First-principles data

At the LAK level, Sr4RhAg3 [R-3m, #166] (on the lattice of Ca4RhAg3) shows a density of states within about 0.2 eV of the Fermi level of 0.488 states/eV per atom.

According to OFR2, Fe9Se8 [Fm-3m, #225] (remark: doubtful) has a computed band gap of 0.00 eV.